| crystal | case | method | remark | mean length of the stretching bonds [Å] | Cartesian force constant between the bond's two atoms (along the bond) [eV/Å²] |
|---|---|---|---|---|---|
| hydroxylated α-cristobalite SiO₂(101) (single silanols, 4.9 OH/nm²) | band of the Si-O stretch of OH bonded to Hf and Si (one mode per cell) at the reacting site after the step Ge-O-H* + Hf(NMe2)4 → Ge-O-Hf(NMe2)3* + HNMe2 (earlier: GeCl4 binds at O-H and loses Cl as HCl, then H2O replaces the grafted group's Cl with OH, releasing HCl (three times)), cell area 1.6 nm² | r2SCAN+rVV10 | the product may have lower forms | 1.653 | 22.0 |